First-principles data

yttrium sulfide (Y₂S) in P4/nmm, no. 129, (110) face by r2SCAN -> surface energy 0.9 J m⁻²
lanthanum nickel rhodium oxide (La₂NiRhO₆) in P2₁/c, no. 14, (010) face by r2SCAN (remark: may be polar) -> surface energy 1.4 J m⁻²
Tl2Pt2O7 in Fd-3m, (331) surface by r2SCAN (remark: may be polar) -> surface energy 1.7 J m⁻²
(001)-oriented LaWBO₆ surface in P2₁, no. 4 by r2SCAN -> surface energy 0.7 J m⁻²